Compound & Case & Functional & Remark & Binding energy of occupied level 2 (counted from the highest, with levels of like energy grouped) [eV] & Binding energy of occupied level 3 (counted from the highest, with levels of like energy grouped) [eV] & Binding energy of occupied level 4 (counted from the highest, with levels of like energy grouped) [eV] & Binding energy of occupied level 5 (counted from the highest, with levels of like energy grouped) [eV] & Binding energy of occupied level 6 (counted from the highest, with levels of like energy grouped) [eV] & Binding energy of occupied level 7 (counted from the highest, with levels of like energy grouped) [eV] \\
\hline
gaseous SnCl3(OiPr) & name: trichloro(isopropoxo)tin & G0W0@ωB97X-D3(BJ)//ωB97X-D3(BJ) & not checked against measurements & 11.4 & 12.2 & 12.5 & 12.7 & 13.3 & 13.7 \\